DFT results

Task: estimate the HSE06-D3(BJ)//r²SCAN+rVV10 result for the reaction AsH3(g) → AsH2* + H* (dissociative adsorption) at the two atoms of one dimer (bare Si and bare Si) on clean Ge(001)-2×1 terminated by a monolayer of Si (cell cross-section 2.56 nm² parallel to the surface) (remark: r2SCAN+rVV10 missed its lab check on barriers).
Answer: activation energy from the adsorbed state 0.57 eV, apparent activation energy (TS relative to the separated reactants) -0.56 eV and reverse activation energy 2.03 eV

Task: estimate the ωB97M-V//r²SCAN+rVV10 result for the reaction O-H* + O-Hf(OH)3* → (O)2Hf(OH)2* + H2O (condensation; following O-H* + HfCl4 → O-HfCl3* + HCl and then O-HfCl3* + H2O → O-HfCl2(OH)* + HCl and then O-HfCl2(OH)* + H2O → O-HfCl(OH)2* + HCl and then O-HfCl(OH)2* + H2O → O-Hf(OH)3* + HCl; the grafted Hf is bonded to one O and two OH of the surface) on hydroxylated α-Al2O3(0001), with 15.3 bridging OH per nm² (1.37 nm² cell) (remark: not checked against measurements).
Answer: activation barrier 0.71 eV, ΔE‡_rev (adsorbed products) 0.39 eV and overall barrier height, largest energy difference between any state and a later, higher one, counting desorption 1.72 eV

Task: estimate the HSE06-D3(BJ)//r²SCAN+rVV10 with a ωB97M-V cluster correction result for the etch step (*O)3Si(CF3) + HCl(g) → (*O)3SiCl + CHF3(g) (HCl replacing CF3) on α-cristobalite SiO₂(101) slab terminated by 4.9 single Si–OH groups per nm² of surface (computational cell spanning 1.63 nm² in the surface plane) (remark: r2SCAN+rVV10 missed its lab check on barriers).
Answer: activation energy from the adsorbed state 2.82 eV, E(TS) − E(separated reactants) 2.54 eV and ΔE‡_rev (adsorbed products → TS) 4.19 eV

Task: estimate the rev-vdW-DF2//r²SCAN+rVV10 result for the reaction O-H* + HfCp(NMe2)3 → O-Hf(C5H5)(NMe2)2* + HNMe2 (HfCp(NMe2)3 = (cyclopentadienyl)tris(dimethylamido)hafnium) on model native oxide of Cu: Cu₂O(100), bridging OH coverage 5.6 per nm² (cell footprint 1.43 nm²) (remark: r2SCAN+rVV10 missed its lab check on barriers).
Answer: activation barrier from the adsorbed state 0.26 eV and apparent barrier (transition state vs. separated reactants) -0.70 eV

Q: What does rev-vdW-DF2//r²SCAN+rVV10 give for the reaction aniline → NHPh* + H* (by N-H scission, with the H going to the surface's O) on (2×1) oxygen-covered W(110) surface (½ ML in threefold sites) (cell footprint 1.13 nm²) (remark: r2SCAN+rVV10 missed its lab check on barriers)?
A: The activation barrier from the adsorbed state is 0.88 eV and the apparent barrier (transition state vs. separated reactants) is -0.31 eV.

Task: estimate the ωB97M-V//r²SCAN+rVV10 result for the reaction GeH4(g) + H* → GeH3* + H2(g) (exchange with a surface group; the molecule's Ge atom gives one of its own H atoms to the leaving group, and takes the surface's) at a surface Si atom on H-covered Si(001)-2×1, strained by −1.5% in its plane (cell cross-section 2.29 nm² parallel to the surface) (remark: not checked against measurements; a lower path may exist).
Answer: activation energy from the adsorbed state 2.27 eV, apparent activation energy (TS relative to the separated reactants) 2.03 eV, ΔE‡_rev (adsorbed products) 2.31 eV and overall barrier height, largest energy difference between any state and a later, higher one, counting desorption 2.27 eV

Task: estimate the r²SCAN+rVV10 result for the etch step *Ga + *OH + HF(g) + HF(g) → *Ga-F + HF(g) + H2O(g) (HF turning OH into H2O, with a second HF as the proton's relay) on GaAs(110), with one OH on each top Ga and one H on each top As (simulation cell with a 1.35 nm² cross-section parallel to the surface) (remark: not checked against measurements; the surface is metastable, as it has a lower form).
Answer: activation energy from the adsorbed state 0.09 eV, energy of the transition state relative to the isolated reactants -1.39 eV, barrier for the reverse step, starting from the adsorbed products 0.28 eV and maximum energy climb along the path through desorption, from any state to a later one 1.27 eV

Task: estimate the rev-vdW-DF2//r²SCAN+rVV10 result for the reaction MoOCl4 → MoOCl3* + Cl* at a full inhibitor layer of butanethiol (bound by BuSH → C4H9S* + ½ H2; 5.6 per nm²) on clean (100) surface of TiN (cell footprint 1.78 nm²) (remark: not checked against measurements; from a constrained structure, not a true saddle; its electronic state is in doubt; the adsorbed precursor is ionized, so this holds only at about one per cell; the inhibitors move aside, over an unknown barrier; the reference layer relaxed to a lower form).
Answer: activation barrier from the adsorbed state 2.73 eV

Q: What does optB88-vdW//r²SCAN+rVV10 give for the reaction NH2* + benzotriazole → C6H4N3* + NH3 on amorphous Si3N4 with 4.3 NH2 and 4.3 NH per nm² (1.16 nm² cell) (remark: r2SCAN+rVV10 missed its lab check on barriers; its edge-sharing tetrahedra may be unusually reactive; one patch of a glass that a learned potential made; the saddle may be that of another motion; the slab has a lower form)?
A: The activation barrier from the adsorbed state is 1.16 eV and the apparent barrier (transition state vs. separated reactants) is -0.04 eV.

Q: What does rev-vdW-DF2//r²SCAN+rVV10 give for the etch step CH3Cl(g) → CH3 (on 1 O) + Cl (on 1 Sn) (CH3Cl breaking its C-Cl bond) on bare rutile SnO₂(110) slab (computational cell spanning 1.29 nm² in the surface plane) (remark: not checked against measurements; sensitive to the slab's thickness)?
A: The activation energy from the adsorbed state is 1.07 eV, the E(TS) − E(separated reactants) is 0.23 eV and the reverse activation energy is 2.10 eV.

Q: What does rev-vdW-DF2//r²SCAN+rVV10 give for the reaction Si2H6(g) → SiH3* + SiH3* (dissociative adsorption; SiH3 goes to the Si atom and SiH3 to the Ge atom) at the two atoms of one dimer (bare Si and bare Ge) on H-passivated Si₀.₇₅Ge₀.₂₅(001)-2×1, except at the reaction site, pseudomorphic to Si with −1.0% in-plane strain (cell cross-section 2.36 nm² parallel to the surface) (remark: r2SCAN+rVV10 missed its lab check on barriers; one random arrangement of the alloy)?
A: The activation energy from the adsorbed state is 0.73 eV, the apparent activation energy (TS relative to the separated reactants) is 0.30 eV, the reverse activation energy is 2.43 eV and the overall energy barrier (largest rise from any state to a later one) is 0.73 eV.

Q: What does RPBE//r²SCAN+rVV10 give for the etch step CF3I(g) → CF3 (on 1 O) + I (on 2 Zn) (CF3I breaking its C-I bond) on bare amorphous InGaZnO4 (1.16 nm² cell) (remark: not checked against measurements; one patch of a glass that a learned potential made)?
A: The activation energy from the adsorbed state is 1.50 eV, the E(TS) − E(separated reactants) is 1.31 eV and the reverse activation energy is 3.25 eV.